Computed values

trigonal SrLuPt2Ga2 (space group #164); r²SCAN; formation energy from the elements: -1.06 eV per atom
La2Ag4ZnIn3 (space group Amm2), +4.5% shear strain between [100] and [010]; HSE; energy relative to the unstrained structure: 5.576 meV atom⁻¹; shear stress τ: 1.539 GPa
trigonal Hf2SnSSe5 (space group #156); HISS; calculated electronic band gap: 1.37 eV
K2Pb2S3 (space group C2/m); r²SCAN+rVV10; atomic volume: 30.7 Å^3/atom
tetragonal Ta2Al (space group #139); r²SCAN+SOC; formation energy from the elements: -0.16 eV per atom [measured: Ta2Al (P42/mnm): formation enthalpy = -34.2 kJ/mol (298 K, Knudsen effusion mass spectrometry)]
tetragonal Nb4N3; GGA-PBEsol; phonon-limited basal-plane resistivity at 300 K: 27.56 micro-ohm cm; phonon-limited electrical resistivity ρ_c at 300 K: 27.26 micro-ohm cm; λ_e-ph: 0.718; electron mean free path λ (300 K): 3.856 nm [measured: NbN0.75 (alloy): resistivity = 109 μΩ cm (300 K)]
ZrTa2AlC2 (space group P63mc); r²SCAN; atomic volume: 14.1 Å^3/atom
YLi5F8 (space group I-4m2), on the lattice of LaLi5F8; SevenNet-l3i5 (machine-learned potential) (remark: without LO-TO splitting); top zone-centre optical mode: 480 cm-1
antiperovskite Ca3SnO; GGA-PBEsol (remark: without LO-TO splitting); top zone-centre optical mode: 298 cm-1
orthorhombic WRuAg2 (space group #63), at the lattice parameters of WRuIr2; HSE; calculated electronic band gap: 0.00 eV
tetragonal CdIn2GeAs4 (space group #121); PET-OMAD-S (machine-learned potential); formation energy from the elements: -0.12 eV per atom
trigonal Sn3S2Se2Te2 (space group #156); rVV10; N(E) within ~0.2 eV of E_F: 0.356 states/eV per atom; modulus of rigidity (Hill average): 11.38 GPa; modulus of elasticity (Hill average): 30.46 GPa; elastic constant C11: 65.67 GPa; elastic constant C12: 29.39 GPa; elastic constant C13: 20.65 GPa